First-principles data

Compound & Symmetry & System & Functional & Remark & Calculated smallest direct gap [eV] \\
\hline
SnSi5Ge6 & Pmm2 & -1.5% uniaxial strain along [100], other dimensions held & AM05 & doubtful: the gap is so narrow that the bands may be crossed or inverted & 0.172 \\